{"formula": "adsorbate-free Ru(0001) surface", "case": "ordered monolayer of the thiol C11H24OS (R-SH → RS* + ½ H2, R = 11-hydroxyundecyl), surface density 4.54 molecules per nm², 2 in each cell", "xc": "rev-vdW-DF2", "remark": "this kind of calculation missed its lab check; such tilts were far too large", "average tail tilt angle from the surface normal [deg]": 38.5}